Calculated properties

CCSD(T)//PBE0-D3(BJ) predicts that the gas-phase reaction Hf(vinyl)Cl3 → HfHCl3 + C2H2 (remark: not checked against measurements; the saddle lies below the separated products) has an enthalpy of activation at 298 K (one step) of 171.8 kJ/mol.
CCSD(T)//ωB97X-D3(BJ) gives the abstraction reaction WO₂Cl₂ + SiH₃ → WO₂Cl + SiH₃Cl in the gas phase (remark: the same calculation in ωB97M-V missed its lab check on activation energies; strong spin-orbit coupling is left out; its basis overbinds saddles with such heavy atoms, so the barrier is probably too low) an enthalpy barrier at 298 K with respect to the free reactants on the doublet potential energy surface of -6.1 kJ/mol.
CCSD(T)//PBE0-D3(BJ) gives the gas-phase reaction SiH3OCH(CH3)2 → SiHOCH(CH3)2 + H2 (remark: the same calculation in ωB97M-V missed its lab check on main-group barriers) an activation enthalpy at 298 K (one step) of 264.7 kJ/mol.
ωB97M-V//PBE0-D3(BJ) predicts that the gas-phase reaction Li(OtBu) → Li(OH) + Me2C=CH2 (remark: not checked against measurements) has an enthalpy of activation at 298 K (one step) of 243.2 kJ/mol, a Gibbs free energy of activation at 298 K and 1 bar (one step) of 240 kJ/mol, a Gibbs free energy of activation at 500 K and 1 bar (one step) of 238 kJ/mol and a Gibbs free energy of activation at 700 K and 1 bar (one step) of 235 kJ/mol.
PBE0-D3(BJ)//ωB97X-D3(BJ) gives the gas-phase reaction MoOF4 + Si(NH2)(OSiH3)3 → Mo(NHSi(OSiH3)3)(OH)F4 (second reactant: a molecular model of an amino group on oxide; surface modeled: silicon oxynitride) (remark: not checked against measurements) a singlet TS enthalpy relative to isolated reactants (T = 298 K) of 126.0 kJ/mol.
CCSD(T)//PBE0-D3(BJ) gives the gas-phase reaction WHF3 → WF2 + HF (remark: not checked against measurements) an enthalpy of activation at 298 K (one step) of 274.9 kJ/mol.
ωB97M-V//ωB97X-D3(BJ) gives vapor-phase SiH₄ addition to OsO₄ producing OsO₂(SiH₃O)(OH) (remark: not checked against measurements) a singlet TS enthalpy relative to isolated reactants (T = 298 K) of 72.0 kJ/mol.
PBE0-D3(BJ) predicts that the gas-phase reaction Ti(NEt2)4 + H2S → Ti(NEt2)3(SH) + HNEt2 (remark: not checked against measurements; the barrier from the reactants' complex may be much higher) has a ΔH‡ (298 K), one step, relative to separated reactants of -9.5 kJ/mol and an entropy of activation at 298 K and 1 bar (elementary step, from separated reactants) of -171 J/(mol K).
ωB97M(2)//PBE0-D3(BJ) gives the gas-phase reaction TeH(tBu) → TeH2 + Me2C=CH2 (remark: not checked against measurements) an enthalpy of activation at 298 K (one step) of 220.3 kJ/mol.
ωB97M(2)//PBE0-D3(BJ) gives the gas-phase reaction BiH2(NEtMe) → BiH2(NHMe) + C2H4 (remark: not checked against measurements) an enthalpy of activation at 298 K (one step) of 252.6 kJ/mol.
ωB97M-V//PBE0-D3(BJ) predicts that the gas-phase reaction Al(CH3CH(CH3)O)(C2H5)2 → AlH(CH3CH(CH3)O)(C2H5) + C2H4 (remark: this method missed its lab check on main-group barriers) has an activation enthalpy at 298 K (one step) of 150.3 kJ/mol.
PBE0-D3(BJ)//ωB97X-D3(BJ) predicts that the silyl-transfer reaction Pt(CH₂CHCH₂)₂ + SiH₄ → Pt(CH₂CHCH₂)(SiH₃) + CH₃CHCH₂ in the gas phase (remark: not checked against measurements; the saddle lies below the separated products; part of the path wasn't followed, so the barrier may be higher) has a singlet TS enthalpy relative to isolated reactants (T = 298 K) of 32.8 kJ/mol.
ωB97M-V//PBE0-D3(BJ) gives the gas-phase reaction TeEt2 + HF → TeEtF + C2H6 (remark: not checked against measurements; the barrier from the reactants' complex may be much higher) a ΔH‡ (298 K), one step, relative to separated reactants of 208.5 kJ/mol, an apparent Gibbs free energy barrier of the single step at 298 K and 1 bar, relative to infinitely separated reactants of 249 kJ/mol, an apparent Gibbs free energy barrier of the single step at 500 K and 1 bar, relative to infinitely separated reactants of 277 kJ/mol and an apparent Gibbs free energy barrier of the single step at 700 K and 1 bar, relative to infinitely separated reactants of 305 kJ/mol.
PBE0-D3(BJ) predicts that the gas-phase reaction BH2(NHMe) → BH + MeNH2 (remark: not checked against measurements; the saddle lies below the separated products) has an enthalpy of activation at 298 K (one step) of 440.9 kJ/mol and a molar entropy of activation for one step at 298 K and 1 bar of 3 J/(mol K).
PW6B95-D3(BJ)//ωB97X-D3(BJ) gives the gas-phase abstraction Ir(acac)(cod) + OH → Ir(CH3C(O)CHC(CH2)O)(cod) + H2O (acac: acetylacetonate, cod: 1,5-cyclooctadiene) (remark: the same calculation in ωB97M-V missed its lab check on activation energies; part of the path wasn't followed, so the barrier may be higher) an enthalpy barrier at 298 K with respect to the free reactants on the doublet potential energy surface of -24.5 kJ/mol.
PBE0-D3(BJ)//ωB97X-D3(BJ) predicts that the silyl-transfer reaction In(CH₃)₃ + SiH₄ → In(SiH₃)(CH₃)₂ + CH₄ in the gas phase (remark: not checked against measurements) has a singlet TS enthalpy relative to isolated reactants (T = 298 K) of 127.7 kJ/mol.